* carbon dioxide (CO<sub>2</sub>) (P4<sub>2</sub>/mnm, tetragonal): AFQMC E<sub>coh</sub> 5.697 eV/atom